Calculated properties

formula & case & method & remark & result \\
\hline
Ge(100)(2×1) with two F atoms per dimer (one on each Ge) & etch step (*Ge)2(*GeF)GeF + HF(g) → (*Ge)2GeF2 + *GeHF (HF breaking the Ge-Ge dimer bond), 1.28 nm² cell & HSE06-D3(BJ)//r2SCAN+rVV10 with a ωB97M-V cluster correction & not checked against measurements & adsorption energy before reaction (negative if bound) -0.49 eV \\
α-quartz SiO$_{2}$(0001) surface with a coverage of 9.7 F per nm² & etch step (*O)SiF3 + F(g) → *O• + SiF4(g) (F• breaking the last Si-O back bond, from the Si side; once the site has reacted with 1 HF), 1.44 nm² cell & r2SCAN+rVV10 & not checked against measurements & adsorption energy before reaction (negative if bound) -0.13 eV; reaction energy (from the separated reactants to the separated products) -0.62 eV; reaction energy (from the separated reactants to the adsorbed products, before desorption) -1.11 eV; desorption energy of the gaseous product 0.49 eV \\
monolayer MoS2, with one top S in 16 missing & reaction WF6 → WF5* + F* (dissociative adsorption), 1.40 nm² cell & r2SCAN+rVV10 & not checked against measurements & adsorption energy before reaction (negative if bound) -0.33 eV; reaction energy (from the separated reactants to the product) 0.25 eV \\
InGaZnO$_{4}$ (amorphous, bare surface) & reaction SiH2Cl2 → SiH2Cl* + Cl* (dissociative adsorption), 1.16 nm² cell & rev-vdW-DF2//r2SCAN+rVV10 & not checked against measurements; one patch of a glass that a learned potential made & adsorption energy before reaction (negative if bound) -1.00 eV \\
NiO (100) surface, no adsorbates & etch step CH2F2(g) → CH2F (on 1 Ni and 1 O) + F (on 1 Ni) (CH2F2 breaking its C-F bond), 1.38 nm² cell & HSE06-D3(BJ)//r2SCAN+rVV10 & not checked against measurements; no Hubbard U & adsorption energy before reaction (negative if bound) -0.31 eV; reaction energy (from the separated reactants to the product) -0.18 eV \\
Si$_{0.5}$Ge$_{0.5}$(100)-(2×1):Cl (one Cl per dimer atom) & etch step (*Si)2SiCl2 + HCl(g) → (*Si)SiCl3 + *SiH (HCl breaking the Si-Si back bond; once the site has reacted with 1 HCl), at the Si that starts bonded to Cl at 2.06, Cl at 2.07, Si at 2.36 and Si at 2.38 Å, whose 2.38 Å bond breaks, 1.22 nm² cell & RPBE//r2SCAN+rVV10 & not checked against measurements; includes the strain of a crowded layer; one random arrangement of the alloy & adsorption energy before reaction (negative if bound) 0.07 eV; reaction energy (from the separated reactants to the product, at the best site found) 0.04 eV \\
(110)-oriented MgF$_{2}$ surface & ligand transfer F* + SnCl4 → Cl* + SnFCl3, which hands Cl to a top Mg atom (originally bonded to 5 F), 1.58 nm² cell & rev-vdW-DF2//r2SCAN+rVV10 & not checked against measurements & adsorption energy before reaction (negative if bound) -0.96 eV; reaction energy (from the separated reactants to the adsorbed products, before desorption) -0.46 eV; reaction energy (from the separated reactants to the separated products, in the surface's lowest form found) 1.24 eV \\
hydroxylated α-Al2O3(0001), with 15.3 bridging OH per nm² & reaction O-H* + Fe(iPr-amd)2 → O-Fe(iPr-amd)* + HiPr-amd (first ligand exchange; iPr-amd = N,N'-diisopropylacetamidinato), 1.37 nm² cell & rev-vdW-DF2//r2SCAN+rVV10 & not checked against measurements & adsorption energy before reaction (negative if bound) -0.86 eV; reaction energy (from the separated reactants to the separated products) -0.20 eV; reaction energy (from the separated reactants to the separated products, at the best site found) -0.38 eV; reaction energy (from the separated reactants to the adsorbed products, before desorption) -0.97 eV; desorption energy of the gaseous product 0.77 eV \\
clean (110) surface of GaAs & reaction GaCl3(g) → GaCl2* + Cl* (dissociative adsorption; GaCl2 goes to the As atom and Cl to the Ga atom) at two bonded surface atoms (bare Ga and bare As), 1.35 nm² cell & r2SCAN+rVV10 & not checked against measurements & adsorption energy before reaction (negative if bound) -2.27 eV; reaction energy (from the separated reactants to the product) -1.75 eV \\
bare Pt(111) facet & reaction Ni(CO)4 → Ni(CO)3* + CO* (dissociative adsorption), 1.07 nm² cell & r2SCAN+rVV10 & not checked against measurements; its electronic state is in doubt & adsorption energy before reaction (negative if bound) -3.39 eV; reaction energy (from the separated reactants to the product) -3.67 eV; reaction energy (from the separated reactants to the product, at the best site found) -3.77 eV \\
LaF3(0001) & ligand transfer F* + ZrCl4 → Cl* + ZrFCl3, which hands Cl to a top La atom (originally bonded to 9 F), 1.33 nm² cell & ωB97M-V//r2SCAN+rVV10 & not checked against measurements & adsorption energy before reaction (negative if bound) -2.23 eV; reaction energy (from the separated reactants to the separated products) -0.44 eV; reaction energy (from the separated reactants to the adsorbed products, before desorption) -2.28 eV; desorption energy of the gaseous product 1.84 eV \\
clean AlN(000-1)-(2×2) with Al adatoms & reaction Zn(C2H5)2(g) → ZnC2H5* + C2H5* (dissociative adsorption; ZnC2H5 goes to the N rest atom and C2H5 to the Al adatom) at an adatom and the nearest rest atom (bare Al and bare N), 1.00 nm² cell & rev-vdW-DF2//r2SCAN+rVV10 & not checked against measurements & adsorption energy before reaction (negative if bound) -1.96 eV; reaction energy (from the separated reactants to the product) -3.18 eV \\
β-Si$_{3}$N$_{4}$(0001) with F and NH coverages of 6.0 and 6.0 nm⁻² & etch step (*N)2(*NH)SiF + COF2(g) → (*N)2SiF2 + *NH(COF) (COF2 breaking the Si-N back bond (to *NH)), 1.50 nm² cell & rev-vdW-DF2//r2SCAN+rVV10 & not checked against measurements & adsorption energy before reaction (negative if bound) -0.29 eV; reaction energy (from the separated reactants to the product) 1.66 eV; reaction energy (from the separated reactants to the product, at the best site found) 0.79 eV \\
otherwise H-covered Si(001)-2×1 & reaction B(CH3)3(g) → B(CH3)2* + CH3* (dissociative adsorption) at neighbouring atoms of two dimers in one row (bare Si and bare Si), 2.36 nm² cell & r2SCAN+rVV10 & not checked against measurements & adsorption energy before reaction (negative if bound) -0.50 eV; reaction energy (from the separated reactants to the product) -2.29 eV \\
amorphous Si$_{2}$N$_{2}$O with 1.7 × 10¹⁴ NH$_{2}$/cm², 3.4 × 10¹⁴ OH/cm² and 3.4 × 10¹⁴ NH/cm² & etch step (*N)(*O)2Si(NH2) + H2O(g) → (*N)(*O)2Si(OH) + NH3(g) (H2O replacing NH2), at the Si that starts bonded to O at 1.63, O at 1.64, N at 1.71 and N at 1.72 Å, whose 1.71 Å bond breaks, 1.18 nm² cell & HSE06-D3(BJ)//r2SCAN+rVV10 & not checked against measurements; one patch of a glass that a learned potential made; one site of one small amorphous model; the surface is metastable, as it has a lower form & adsorption energy before reaction (negative if bound) -0.86 eV; reaction energy (from the separated reactants to the separated products, at the best site found) -0.45 eV \\
fluorinated (-111) facet of m-ZrO$_{2}$ carrying 18.0 F per square nanometre & ligand transfer F* + TiCl4 → Cl* + TiFCl3, which hands Cl to a top Zr atom (originally bonded to 5 F and 3 O; already with 1 Cl in place of as many F), 1.33 nm² cell & HSE06-D3(BJ)//r2SCAN+rVV10 & not checked against measurements; the starting surface has a lower form; the surface is metastable, as it has a lower form & adsorption energy before reaction (negative if bound) -0.68 eV; reaction energy (from the separated reactants to the adsorbed products, before desorption) -0.40 eV \\
otherwise H-covered diamond(001)-2×1 & reaction C2H2(g) → C2H2* (addition to dangling bonds; one C atom bonds to each site) at the two atoms of one dimer (bare C and bare C), 1.01 nm² cell & rev-vdW-DF2//r2SCAN+rVV10 & not checked against measurements & adsorption energy before reaction (negative if bound) -0.22 eV; reaction energy (from the separated reactants to the product) -3.59 eV \\
4H-SiC(11-20) with H on all other sites & reaction H(g) + F* → HF(g) (abstraction by a radical) at a surface Si atom, a neighbouring C bears H, 1.07 nm² cell & RPBE//r2SCAN+rVV10 & not checked against measurements & adsorption energy before reaction (negative if bound) 0.07 eV; reaction energy (from the separated reactants to the separated products) 0.33 eV; reaction energy (from the separated reactants to the adsorbed products, before desorption) 0.19 eV; desorption energy of the gaseous product 0.13 eV \\
bare MgO(100) & ligand transfer O* + WOF4 → O-WOF3* + F*, which hands F to a top Mg atom (originally bonded to 5 O), 1.41 nm² cell & r2SCAN+rVV10 & not checked against measurements & adsorption energy before reaction (negative if bound) -2.92 eV; reaction energy (from the separated reactants to the product) -0.43 eV \\
(100)-oriented HfF$_{4}$ surface & ligand transfer F* + HBr → Br* + HF, which hands Br to a top Hf atom (originally bonded to 6 F), 1.52 nm² cell & rev-vdW-DF2//r2SCAN+rVV10 & not checked against measurements & adsorption energy before reaction (negative if bound) -0.50 eV; reaction energy (from the separated reactants to the separated products) 0.27 eV; reaction energy (from the separated reactants to the adsorbed products, before desorption) -0.10 eV; desorption energy of the gaseous product 0.37 eV \\
α-PdCl$_{2}$(110) surface & ligand transfer Cl* + Hacac → acac* + HCl, which hands acac to a top Pd atom (originally bonded to 4 Cl), 1.55 nm² cell & rev-vdW-DF2//r2SCAN+rVV10 & not checked against measurements & adsorption energy before reaction (negative if bound) -0.53 eV; reaction energy (from the separated reactants to the adsorbed products, before desorption) 1.71 eV; reaction energy (from the separated reactants to the separated products, in the surface's lowest form found) 1.01 eV \\
Cl-covered Ge(001)-2×1 & reaction Si2H6(g) + Cl* → SiH3* + SiH3Cl(g) (exchange with a surface group; the two bonds swap partners) at a surface Sn atom next to Ge, 2.56 nm² cell & ωB97M-V//r2SCAN+rVV10 with a CCSD(T) cluster correction & not checked against measurements & adsorption energy before reaction (negative if bound) -0.42 eV; reaction energy (from the separated reactants to the separated products) -0.82 eV; reaction energy (from the separated reactants to the adsorbed products, before desorption) -1.03 eV; desorption energy of the gaseous product 0.21 eV \\
H/Ge(001)-(2×1), H-covered everywhere but the reaction site & reaction SiH2Cl2(g) → SiH2Cl* + Cl* (dissociative adsorption; SiH2Cl goes to the P atom and Cl to the Ge atom) at the two atoms of one dimer (bare Ge and bare P), 2.56 nm² cell & rev-vdW-DF2//r2SCAN+rVV10 & not checked against measurements & adsorption energy before reaction (negative if bound) -0.36 eV; reaction energy (from the separated reactants to the product) -0.38 eV \\
clean (110) surface of InAs & reaction CBr4(g) → CBr3* + Br* (dissociative adsorption; CBr3 goes to the In atom and Br to the As atom) at two bonded surface atoms (bare In and bare As), 1.57 nm² cell & HSE06-D3(BJ)//r2SCAN+rVV10 & not checked against measurements & adsorption energy before reaction (negative if bound) -0.83 eV; reaction energy (from the separated reactants to the product, at the best site found) -2.68 eV \\
m-HfO$_{2}$(-111) (clean) & reaction Sn(NMe2)4 → Sn(NMe2)3* + NMe2* (dissociative adsorption), 1.31 nm² cell & r2SCAN+rVV10 & not checked against measurements & adsorption energy before reaction (negative if bound) -3.48 eV; reaction energy (from the separated reactants to the product) -2.96 eV; reaction energy (from the separated reactants to the product, at the best site found) -3.73 eV \\
fluorinated β-Ga$_{2}$O$_{3}$(010) with 11.6 F/nm² & ligand transfer F* + PCl3 → Cl* + PFCl2, which hands Cl to a top Ga atom (originally bonded to 3 F and 2 O), 1.37 nm² cell & ωB97M-V//r2SCAN+rVV10 & not checked against measurements; the surface is metastable, as it has a lower form & adsorption energy before reaction (negative if bound) -0.82 eV; reaction energy (from the separated reactants to the separated products) -0.59 eV; reaction energy (from the separated reactants to the adsorbed products, before desorption) -1.20 eV; desorption energy of the gaseous product 0.61 eV; reaction energy (from the separated reactants to the separated products, in the surface's lowest form found) -0.73 eV \\
clean InP(111)A-2×2 & reaction SiH4(g) → SiH3* + H* (dissociative adsorption; SiH3 goes to the P atom and H to the In atom) at two bonded surface atoms (bare In and bare P), 1.80 nm² cell & r2SCAN+rVV10 & not checked against measurements & adsorption energy before reaction (negative if bound) -0.24 eV; reaction energy (from the separated reactants to the product) -0.10 eV; reaction energy (from the separated reactants to the product, at the best site found) -0.43 eV \\
clean (110) surface of GaSb & reaction CCl4(g) → CCl3* + Cl* (dissociative adsorption; CCl3 goes to the Sb atom and Cl to the Ga atom) at two bonded surface atoms (bare Ga and bare Sb), 1.58 nm² cell & ωB97M-V//r2SCAN+rVV10 & not checked against measurements & adsorption energy before reaction (negative if bound) -0.51 eV; reaction energy (from the separated reactants to the product) -2.22 eV \\
α-AlF3(11-20) & ligand transfer F* + Hhfac → hfac* + HF, which hands hfac to a top Al atom (originally bonded to 5 F), 1.39 nm² cell & rev-vdW-DF2//r2SCAN+rVV10 & not checked against measurements & adsorption energy before reaction (negative if bound) -1.51 eV; reaction energy (from the separated reactants to the separated products) -1.00 eV; reaction energy (from the separated reactants to the adsorbed products, before desorption) -0.57 eV \\
(110)-oriented ZnF$_{2}$ surface & ligand transfer F* + BBr3 → Br* + BFBr2, which hands Br to a top Zn atom (originally bonded to 5 F), 1.65 nm² cell & HSE06-D3(BJ)//r2SCAN+rVV10 & not checked against measurements & adsorption energy before reaction (negative if bound) -1.55 eV; reaction energy (from the separated reactants to the adsorbed products, before desorption) -1.25 eV; reaction energy (from the separated reactants to the separated products, in the surface's lowest form found) -1.11 eV \\